{"compound": "Cd4TeS3", "space_group": "Pmn21", "system": "pair: S Te", "method": "a learned potential", "cost of the cheapest exchange of two atoms by a learned potential, in cells that it relaxed and DFT didn't [eV]": 0.09, "height of the lowest other order in the smallest cells, or in any if it lies clearly below the crystal, by a learned potential, in cells that it relaxed and DFT didn't [meV per atom]": 1}